{"compound": "reaction of Al(CH3)3 with SiH2Cl2 to form Al(SiHCl2)(CH3)2 and CH4 in the gas phase", "method": "PBE0-D3(BJ)//ωB97X-D3(BJ)", "remark": "not checked against measurements", "activation enthalpy ΔH‡ at 298 K for the singlet pathway from isolated reactants [kJ/mol]": 96.3}
{"compound": "VOCl3 + HCl → V(OH)Cl4 (addition, gas phase)", "method": "CCSD(T)//ωB97X-D3(BJ)", "remark": "not checked against measurements; its basis overbinds saddles with such heavy atoms, so the barrier is probably too low", "activation enthalpy ΔH‡ at 298 K for the singlet pathway from isolated reactants [kJ/mol]": 126.3}